Simulation summary

Crystal; Method; Remark; D-band centre of top-layer Ru relative to the Fermi level [eV]; D-band centre of top-layer Zr relative to the Fermi level [eV]
Ru(0001) with a top layer of composition Ru0.75Zr0.25; r²SCAN+rVV10; the added element's arrangement is assumed; -1.38; 1.25